Simulation summary

1. BaP2Se8Sn (space group P-3, trigonal): r²SCAN+rVV10 modulus of rigidity (G) 22.7 GPa, Young modulus 55.8 GPa, Poisson's ratio (μ) 0.23, theoretical density 4.98 g/cc, inverse volume compressibility 33.9 GPa, elastic anisotropy index Aᵁ 0.32